Simulation summary

ruthenium (space group P6₃/mmc, No. 194), exchange of a solute Al atom with a neighboring Ru vacancy, migration path of 2.7 Å, initial-to-final site vector (1, 1, 0) in crystal coordinates by PBEsol + a wind-force scattering model (remark: the same calculation in r2SCAN missed its lab check; its sign is often wrong in transition metals) => electron-wind parameter K = ρZ_wind for I ∥ jump vector, counted negative when the wind drives the atom along the electron flow 65 micro-ohm cm
ruthenium monosilicide (space group Pm3̄m, No. 221), single Si self-diffusion hop by the vacancy mechanism, migration path of 2.91 Å, initial-to-final site vector (1, 0, 0) in crystal coordinates by PBEsol + a wind-force scattering model (remark: the same calculation in r2SCAN missed its lab check; the calculated sign isn't robust; its sign is often wrong in transition metals) => electron-wind parameter K = ρZ_wind for I ∥ jump vector, counted negative when the wind drives the atom along the electron flow -2 micro-ohm cm
lanthanum disilicide (space group I4₁/amd, No. 141), single Si self-diffusion hop by the vacancy mechanism, migration path of 2.44 Å, initial-to-final site vector (-0.5, 0, 0.08) in crystal coordinates by r2SCAN + a wind-force scattering model (remark: this method missed its lab check; its sign is often wrong in transition metals) => electron-wind parameter K = ρZ_wind for I ∥ jump vector, counted negative when the wind drives the atom along the electron flow -228 micro-ohm cm, wind effective valence multiplied by resistivity, K, for current flow parallel to c (negative sign for a wind force along the electron flow) -164 micro-ohm cm, electron-wind coefficient K, wind effective charge times resistivity, for current perpendicular to c (negative for a force along the electron flow) -244 micro-ohm cm
Al (space group Fm-3m), jump of one solute Ti atom into a neighboring Al vacancy, 2.83 Å jump with fractional vector 0, 0.5, 0.5 by RPBE + a wind-force scattering model (remark: the same calculation in r2SCAN missed its lab check) => electron-wind parameter K = ρZ_wind for I ∥ jump vector, counted negative when the wind drives the atom along the electron flow -704 micro-ohm cm
copper (space group Fm3̄m, No. 225), exchange of a solute Zn atom with a neighboring Cu vacancy, migration path of 2.53 Å, initial-to-final site vector (0, 0.5, 0.5) in crystal coordinates by r2SCAN + a wind-force scattering model (remark: this method missed its lab check) => electron-wind parameter K = ρZ_wind for I ∥ jump vector, counted negative when the wind drives the atom along the electron flow -70 micro-ohm cm
Ru₂Si (space group Pnma, No. 62), single Ru self-diffusion hop by the vacancy mechanism, Ru(4c) → equivalent Ru(4c), d = 2.69 Å, jump vector (-0.5, 0, -0.08) in units of a, b, c, nearest neighbor Si at 2.45 Å by r2SCAN + a wind-force scattering model (remark: this method missed its lab check; its sign is often wrong in transition metals) => electron-wind parameter K = ρZ_wind for I ∥ jump vector, counted negative when the wind drives the atom along the electron flow 386 micro-ohm cm
Cu2Al3 (space group P-3m1), jump of one host Al atom into a neighboring Al vacancy, 2.94 Å jump with fractional vector 0.33, 0.67, 0.35, from the 1a Al site to the 2d Al site by r2SCAN + a wind-force scattering model (remark: this method missed its lab check; the calculated sign isn't robust) => electron-wind parameter K = ρZ_wind for I ∥ jump vector, counted negative when the wind drives the atom along the electron flow -15 micro-ohm cm, wind effective valence multiplied by resistivity, K, for current flow parallel to c (negative sign for a wind force along the electron flow) -4 micro-ohm cm, electron-wind coefficient K, wind effective charge times resistivity, for current perpendicular to c (negative for a force along the electron flow) -22 micro-ohm cm
Rh₂Si (space group Pnma, No. 62), single Rh self-diffusion hop by the vacancy mechanism, diffusion step of 2.8 Å between Rh sites, from 4c (closest atom Si, 2.47 Å away) to 4c (closest atom Si, 2.39 Å away), displacement -0.37, 0, 0.27 in lattice coordinates by r2SCAN + a wind-force scattering model (remark: this method missed its lab check; its sign is often wrong in transition metals) => electron-wind parameter K = ρZ_wind for I ∥ jump vector, counted negative when the wind drives the atom along the electron flow -120 micro-ohm cm, electromigration wind-force coefficient K, Z*_wind × ρ, with j ∥ a (negative = force in the direction of electron flow) -119 micro-ohm cm, wind effective valence multiplied by resistivity, K, for current flow parallel to c (negative sign for a wind force along the electron flow) -121 micro-ohm cm
AuAl (space group P2₁/m, No. 11), single Al self-diffusion hop by the vacancy mechanism, migration between crystallographically equivalent 2e Al sites (shortest contact 2.61 Å, to Au), jump length 3.43 Å, jump vector [0, -1, 0] in units of the cell vectors, β = 92° setting by RPBE + a wind-force scattering model (remark: the same calculation in r2SCAN missed its lab check; the jump passes through an intermediate minimum) => electron-wind parameter K = ρZ_wind for I ∥ jump vector, counted negative when the wind drives the atom along the electron flow -93 micro-ohm cm
Ta (space group Im-3m), jump of one solute Mg atom into a neighboring Ta vacancy, 2.86 Å jump with fractional vector 0.5, 0.5, 0.5 by PBEsol + a wind-force scattering model (remark: the same calculation in r2SCAN missed its lab check; its sign is often wrong in transition metals) => electron-wind parameter K = ρZ_wind for I ∥ jump vector, counted negative when the wind drives the atom along the electron flow 57 micro-ohm cm
HfAl (space group Cmcm, No. 63), single Al self-diffusion hop by the vacancy mechanism, migration path of 3.25 Å, initial-to-final site vector (1, 0, 0) in crystal coordinates by PBEsol + a wind-force scattering model (remark: the same calculation in r2SCAN missed its lab check; its sign is often wrong in transition metals) => electron-wind parameter K = ρZ_wind for I ∥ jump vector, counted negative when the wind drives the atom along the electron flow 95 micro-ohm cm
trimolybdenum silicide (space group Pm3̄n, No. 223), single Mo self-diffusion hop by the vacancy mechanism, migration path of 2.44 Å, initial-to-final site vector (0, 0, 0.5) in crystal coordinates by PBEsol + a wind-force scattering model (remark: the same calculation in r2SCAN missed its lab check; the calculated sign isn't robust; its sign is often wrong in transition metals) => electron-wind parameter K = ρZ_wind for I ∥ jump vector, counted negative when the wind drives the atom along the electron flow 34 micro-ohm cm
Zr4Al3 (space group P6/mmm), jump of one host Zr atom into a neighboring Zr vacancy, 2.58 Å jump with fractional vector 0, 0, 0.48, from the 2e Zr site to an equivalent one by RPBE + a wind-force scattering model (remark: the same calculation in r2SCAN missed its lab check; the scattering model may not suit this case; not relaxed in its magnetic state; its sign is often wrong in transition metals) => electron-wind parameter K = ρZ_wind for I ∥ jump vector, counted negative when the wind drives the atom along the electron flow 362 micro-ohm cm
niobium (space group Im3̄m, No. 229), exchange of a solute Mn atom with a neighboring Nb vacancy, migration path of 2.86 Å, initial-to-final site vector (0.5, 0.5, 0.5) in crystal coordinates by r2SCAN + a wind-force scattering model (remark: this method missed its lab check; its sign is often wrong in transition metals) => electron-wind parameter K = ρZ_wind for I ∥ jump vector, counted negative when the wind drives the atom along the electron flow 44 micro-ohm cm
molybdenum (space group Im3̄m, No. 229), exchange of a solute Sb atom with a neighboring Mo vacancy, migration path of 2.73 Å, initial-to-final site vector (0.5, 0.5, 0.5) in crystal coordinates by LAK + a wind-force scattering model (remark: the same calculation in r2SCAN missed its lab check; its sign is often wrong in transition metals) => electron-wind parameter K = ρZ_wind for I ∥ jump vector, counted negative when the wind drives the atom along the electron flow 82 micro-ohm cm
Pt2Al3 (space group P-3m1), jump of one host Al atom into a neighboring Al vacancy, 3.04 Å jump with fractional vector 0.33, 0.67, -0.35, from the 1a Al site to the 2d Al site by r2SCAN + a wind-force scattering model (remark: this method missed its lab check; its sign is often wrong in transition metals) => electron-wind parameter K = ρZ_wind for I ∥ jump vector, counted negative when the wind drives the atom along the electron flow -46 micro-ohm cm, wind effective valence multiplied by resistivity, K, for current flow parallel to c (negative sign for a wind force along the electron flow) -10 micro-ohm cm, electron-wind coefficient K, wind effective charge times resistivity, for current perpendicular to c (negative for a force along the electron flow) -67 micro-ohm cm
IrSi (space group Pnma), jump of one host Si atom into a neighboring Si vacancy, 2.71 Å jump with fractional vector -0.36, -0.5, -0.13 by RPBE + a wind-force scattering model (remark: the same calculation in r2SCAN missed its lab check; the crystal distorts easily, so it may depend on the cell; may depend on the cell's size; its sign is often wrong in transition metals) => electron-wind parameter K = ρZ_wind for I ∥ jump vector, counted negative when the wind drives the atom along the electron flow 321 micro-ohm cm
Al₂Ti (space group Cmmm, No. 65), single Ti self-diffusion hop by the vacancy mechanism, migration vector (0.5, 0.19, 0) in lattice coordinates, length 2.99 Å, a < b setting by RPBE + a wind-force scattering model (remark: the same calculation in r2SCAN missed its lab check; rough, as the atom's moment jumps along the path; not relaxed in its magnetic state; its sign is often wrong in transition metals) => electron-wind parameter K = ρZ_wind for I ∥ jump vector, counted negative when the wind drives the atom along the electron flow -74 micro-ohm cm
Al₃Ir (space group P6₃/mmc, No. 194), single Al self-diffusion hop by the vacancy mechanism, Al(4f) → equivalent Al(4f), d = 2.76 Å, jump vector (0.33, 0.67, -0.16) in units of a, b, c by RPBE + a wind-force scattering model (remark: the same calculation in r2SCAN missed its lab check; the lattice has imaginary phonons in one or more functionals; the scattering model may not suit this case; its sign is often wrong in transition metals) => electron-wind parameter K = ρZ_wind for I ∥ jump vector, counted negative when the wind drives the atom along the electron flow 155 micro-ohm cm
hafnium monosilicide (space group Pnma, No. 62), single Si self-diffusion hop by the vacancy mechanism, migration path of 3.63 Å, initial-to-final site vector (0.5, 0, -0.22) in crystal coordinates by r2SCAN + a wind-force scattering model (remark: this method missed its lab check; its sign is often wrong in transition metals) => electron-wind parameter K = ρZ_wind for I ∥ jump vector, counted negative when the wind drives the atom along the electron flow 107 micro-ohm cm, electromigration wind-force coefficient K, Z*_wind × ρ, with j ∥ a (negative = force in the direction of electron flow) 51 micro-ohm cm
hafnium disilicide (space group Cmcm, No. 63), single Si self-diffusion hop by the vacancy mechanism, jump distance 3.41 Å, (Δx, Δy, Δz) = (-0.5, 0.2, 0) fractional, start: Si on 4c, d_NN(Si-Si) = 2.58 Å, end: Si on 4c, d_NN(Si-Si) = 2.39 Å by PBEsol + a wind-force scattering model (remark: the same calculation in r2SCAN missed its lab check; its sign is often wrong in transition metals) => electron-wind parameter K = ρZ_wind for I ∥ jump vector, counted negative when the wind drives the atom along the electron flow -52 micro-ohm cm
Ag (space group Fm-3m), jump of one solute Si atom into a neighboring Ag vacancy, 2.9 Å jump with fractional vector 0, 0.5, 0.5 by RPBE + a wind-force scattering model (remark: the same calculation in r2SCAN missed its lab check) => electron-wind parameter K = ρZ_wind for I ∥ jump vector, counted negative when the wind drives the atom along the electron flow -605 micro-ohm cm
diplatinum silicide (space group I4/mmm, No. 139), single Si self-diffusion hop by the vacancy mechanism, migration path of 4.08 Å, initial-to-final site vector (-0.5, 0.5, -0.5) in crystal coordinates by RPBE + a wind-force scattering model (remark: the same calculation in r2SCAN missed its lab check; the calculated sign isn't robust; its sign is often wrong in transition metals; the jump passes through an intermediate minimum) => electron-wind parameter K = ρZ_wind for I ∥ jump vector, counted negative when the wind drives the atom along the electron flow 12 micro-ohm cm
Ir (space group Fm-3m), jump of one solute Mg atom into a neighboring Ir vacancy, 2.72 Å jump with fractional vector 0, 0.5, 0.5 by RPBE + a wind-force scattering model (remark: the same calculation in r2SCAN missed its lab check; its sign is often wrong in transition metals) => electron-wind parameter K = ρZ_wind for I ∥ jump vector, counted negative when the wind drives the atom along the electron flow 29 micro-ohm cm